[HSE06@PBE] rhombohedral ordered In0.5Ga0.5P0.5As0.5 [R3m, rhombohedral], (11-20) facet, 8.3-Å-thick slab: electron affinity = 3.69 eV
[HSE06] monoclinic Ge2Sc2SeTe4 [Cm, monoclinic], (010) facet, 5.8-Å-thick slab: electron affinity = 3.39 eV
[rVV10] rhombohedral ordered Sn0.5Ge0.5 [R-3m, rhombohedral], (0001) facet, 7.1 Å layer with hydrogen surface passivation: electron affinity = 4.67 eV
[LDA] Bi2Sb2Se3Te3 [Cm], sheet, 1 layer (remark: doubtful): electron affinity = 4.81 eV